First-principles data

formula	space group	case	method	remark	result
HfSn	P213	-	r²SCAN	-	density of states within about 0.2 eV of the Fermi level 0.777 states/eV per atom
Hf3Nb2C5	R-3m	-	LAK	-	density of states within about 0.2 eV of the Fermi level 0.268 states/eV per atom
WTi	P21/m	on the lattice of WMo	r²SCAN	-	density of states within about 0.2 eV of the Fermi level 1.066 states/eV per atom; mean Fermi velocity 3.630 10⁵ m/s
C49 titanium disilicide	Cmcm	+1.5% biaxial strain in the (010) plane	vdW-DF-C09	-	density of states within about 0.2 eV of the Fermi level 0.279 states/eV per atom
TiTaVSi6	P2	+1% uniaxial strain along [010]	r²SCAN	-	density of states within about 0.2 eV of the Fermi level 0.287 states/eV per atom; energy relative to the unstrained cell 1.728 meV/atom; uniaxial stress, positive in tension 4.233 GPa
γ′-Pt3Al	-	+1.6% biaxial strain in the (001) plane, other dimensions held	AM05	-	density of states within about 0.2 eV of the Fermi level 0.723 states/eV per atom; mean Fermi velocity 3.726 10⁵ m/s
PdPtTe2	P-3m1	at 4 GPa	revPBE	-	density of states within about 0.2 eV of the Fermi level 0.530 states/eV per atom
PtAuNi2Si2	P3m1	-1% biaxial strain in the (0001) plane	DFT-LDA	-	density of states within about 0.2 eV of the Fermi level 0.383 states/eV per atom; energy relative to the unstrained cell 1.996 meV/atom; mean in-plane stress, positive in tension -2.251 GPa
CdCu3O4	-	free-standing 2D crystal, on the lattice of CdSn3O4	WC	-	density of states within about 0.2 eV of the Fermi level 0.390 states/eV per atom
TiNbSi4	I4/mmm	-	revTPSS	-	density of states within about 0.2 eV of the Fermi level 0.625 states/eV per atom
face-centered cubic rhodium	-	-	r²SCAN	-	density of states within about 0.2 eV of the Fermi level 1.294 states/eV per atom; mean Fermi velocity 6.182 10⁵ m/s
GeIn2S2Te2	R3m	-	DFT-LDA	-	density of states within about 0.2 eV of the Fermi level 0.450 states/eV per atom
GaSbAs2	P-4m2	-	RPBE	-	density of states within about 0.2 eV of the Fermi level 0.452 states/eV per atom; mean Fermi velocity 5.474 10⁵ m/s
TiVSnS6	-	free-standing 2D crystal, -1% biaxial strain in its plane	GGA-PBEsol	-	density of states within about 0.2 eV of the Fermi level 0.434 states/eV per atom; energy relative to the unstrained cell 1.800 meV/atom; mean in-plane stress, positive in tension -0.869 N/m
anti-ThCr2Si2-type Er2BiO2	I4/mmm	-	rSCAN	doubtful	density of states within about 0.2 eV of the Fermi level 1.978 states/eV per atom
PtIrSi2	Pmn21	+2% biaxial strain in the (001) plane	GGA-PBE	-	density of states within about 0.2 eV of the Fermi level 0.150 states/eV per atom; energy relative to the unstrained cell 12.15 meV/atom; mean in-plane stress, positive in tension 6.262 GPa